Simulation summary

Q: What does r2SCAN+rVV10 give for BiIn2Se4I [Pnma, No. 62]?
A: The b-axis hole effective mass is 1.5 mₑ, the hole effective mass along the a axis is 1.8 mₑ and the effective mass of holes in the c direction is 2.8 mₑ.

Q: What does r2SCAN+rVV10 give for Tl2NbBr6 [P21/c, No. 14]?
A: The hole effective mass at 4 degrees from the crystallographic a direction is 1.7 mₑ, the hole effective mass at 4 degrees from the direction perpendicular to the ab plane is 5.8 mₑ and the b-axis hole effective mass is 6.1 mₑ.

Q: What does r2SCAN+U give for Al2VF9 [P-3m1, No. 164]?
A: The hole effective mass in the ab plane is 9.9 mₑ.

Task: estimate the r2SCAN result for SrRhPuO6 [P-31c, No. 163].
Answer: hole effective mass in the ab plane 3.7 mₑ and effective mass of holes in the c direction 4.5 mₑ

Q: What does r2SCAN give for Ca3GaN3 [P21/c, No. 14]?
A: The b-axis hole effective mass is 3.2 mₑ, the hole effective mass along a direction 17° from [10−1] is 4.2 mₑ and the hole effective mass along a direction 2° from [101] is 13 mₑ.

Task: estimate the r2SCAN result for MnAsO2At [P21/m, No. 11].
Answer: b-axis hole effective mass 0.28 mₑ, effective mass of holes in the c direction 2.0 mₑ and effective hole mass m_h along the reciprocal axis a* 18 mₑ

Task: estimate the r2SCAN+rVV10 result for CaPb3Br8 [R-3m].
Answer: hole effective mass in the ab plane 1.5 mₑ and effective mass of holes in the c direction 11 mₑ

Task: estimate the r2SCAN+U result for Ba2LuWO6 [R-3m].
Answer: hole effective mass in the ab plane 3.7 mₑ and effective mass of holes in the c direction 2.5 mₑ

Task: estimate the r2SCAN result for K3NpO4(OH)2·2H2O [P21/c, No. 14].
Answer: hole effective mass along a direction 6° from [10−1] 4.3 mₑ, b-axis hole effective mass 6.3 mₑ and hole effective mass along a direction 5° from [101] 11 mₑ

Q: What does r2SCAN+rVV10 give for Rb2Na3CuAs2 [P63/mmc, No. 194]?
A: The hole effective mass in the ab plane is 3.0 mₑ and the effective mass of holes in the c direction is 1.4 mₑ.

Q: What does r2SCAN+rVV10 give for BaAg2GeSe2S2 [C2, No. 5]?
A: The hole effective mass at 10 degrees from the direction perpendicular to the ab plane is 0.34 mₑ, the hole effective mass at 10 degrees from the crystallographic a direction is 0.42 mₑ and the b-axis hole effective mass is 0.71 mₑ.

Task: estimate the r2SCAN+rVV10 result for Tl2AgBr2Cl2 [Pmm2].
Answer: hole effective mass along the a axis 0.44 mₑ, effective mass of holes in the c direction 0.61 mₑ and b-axis hole effective mass 0.61 mₑ

Task: estimate the r2SCAN+rVV10 result for yttrium dichloride [R3m, No. 160].
Answer: hole effective mass in the ab plane 0.52 mₑ and effective mass of holes in the c direction 1.0 mₑ

Q: What does r2SCAN give for SrAg2F8 [I-4, No. 82]?
A: The hole effective mass in the ab plane is 26 mₑ and the effective mass of holes in the c direction is 35 mₑ.

Task: estimate the r2SCAN result for Sc3GaS6 [Cmc21, No. 36].
Answer: hole effective mass along the a axis 0.30 mₑ, effective mass of holes in the c direction 1.4 mₑ and b-axis hole effective mass 6.0 mₑ

Task: estimate the r2SCAN+rVV10 result for K3Ce3PaS8 [R-3m, No. 166].
Answer: hole effective mass in the ab plane 27 mₑ

Q: What does r2SCAN+rVV10 give for TlAg2InBr6 [R3, No. 146]?
A: The hole effective mass in the ab plane is 1.5 mₑ and the effective mass of holes in the c direction is 0.98 mₑ.

Q: What does r2SCAN+U give for MnV5(PO4)6 [P1, No. 1]?
A: The hole effective mass along a direction 4° from [110] is 18 mₑ and the hole effective mass along a direction 22° from [01−1] is 32 mₑ.

Task: estimate the r2SCAN result for AgF2 [Cmce].
Answer: effective mass of holes in the c direction 2.0 mₑ, hole effective mass along the a axis 4.5 mₑ and b-axis hole effective mass 6.1 mₑ

Q: What does r2SCAN+rVV10 give for NaAuUTe3 [Cmcm]?
A: The effective mass of holes in the c direction is 1.5 mₑ and the hole effective mass along the a axis is 1.8 mₑ.

Q: What does r2SCAN give for Ag2Al2GeS6 [C2/m]?
A: The b-axis hole effective mass is 0.61 mₑ, the hole effective mass along a direction 2° from [10−1] is 0.85 mₑ and the hole effective mass along a direction 6° from [101] is 1.6 mₑ.

Task: estimate the r2SCAN result for Pr2TmCuS5 [Cmc21].
Answer: hole effective mass along the a axis 0.36 mₑ, effective mass of holes in the c direction 1.3 mₑ and b-axis hole effective mass 5.9 mₑ

Q: What does r2SCAN give for ordered Zr0.5Ti0.5O2 [P1, No. 1]?
A: The effective mass of holes at 18° to the b-axis is 2.2 mₑ, the hole effective mass at 12 degrees from the crystallographic a direction is 3.6 mₑ and the hole effective mass at 15 degrees from the direction perpendicular to the ab plane is 9.7 mₑ.

Task: estimate the r2SCAN+rVV10 result for RbAg2InBr6 [R3].
Answer: hole effective mass in the ab plane 2.3 mₑ and effective mass of holes in the c direction 1.1 mₑ